Calculations on Cd2GeS4 (space group No. 82) with DFT (LDA) yield a computed band gap Eg of 1.63 eV.

Calculations on KHg2AlS4 (space group No. 23) (at 0.5 GPa) with mBEEF yield a computed band gap Eg of 2.19 eV.

Calculations on SnPb3F4Br4 (space group No. 8) with DD-RSH-CAM yield a computed band gap Eg of 4.03 eV.

Calculations on Ba2ErPO6 (space group No. 225) (+1.6% uniaxial strain along [110]) with hybrid DFT (HSE06) yield a computed band gap Eg of 5.38 eV.